DFT results

| crystal | space group | system | method | ionisation energy [eV] | measured |
|---|---|---|---|---|---|
| GaTe | R3m | sheet, 1 layer | r²SCAN+D3(BJ) | 5.5 | GaTe (C2/m): ionisation energy = 4.95 eV |